[LDA+U] Na3InCo2O6 [No. 12] (remark: doubtful: it includes the strain energy of another functional's geometry): excess enthalpy over a mechanical mixture of R-3m NaCoO2 and R-3m NaInO2 = 60.78 meV/atom